First-principles data

We ran scalar-relativistic MP2 on an isolated Cs⁰–W⁰ atom pair (lowest electronic state found, classical scattering by the repulsive part of the potential, by centre-of-mass energy) (remark: not checked against measurements; less sure, as one determinant describes the pair poorly) and found that its momentum-transport cross section for collisions at 100 eV is 5.91 Å² and its momentum-transport cross section for collisions at 300 eV is 3.82 Å².